First-principles data

## SrGeCl6 [Fm-3m]
DFT (r2SCAN) results
bulk modulus B0: 25 GPa

## Pt2CoAl4 [P4/mmm]
DFT (r2SCAN) results
bulk modulus B0: 163 GPa

## CaZnPH [R-3m]
DFT (PBEsol) results
bulk modulus B0: 66 GPa

## Ni7Cd [Fm-3m], on the lattice of Ni7Zn
DFT (PBEsol) results
bulk modulus B0: 279 GPa

## Zr3Ni3Ge2Si [P-62m]
MACE-MPA-0 (machine-learned potential) results
bulk modulus B0: 163 GPa

## C2H6N10S2 [P-1]
MACE-MPA-0+D3(BJ) (machine-learned potential) results
bulk modulus B0: 24 GPa

## Fe3Au8 [C2/m], on the lattice of Fe3Pd8
DFT (PBEsol) results
bulk modulus B0: 311 GPa

## Zr2V2C3N [R-3m]
hybrid DFT (HSE06) results
bulk modulus B0: 283 GPa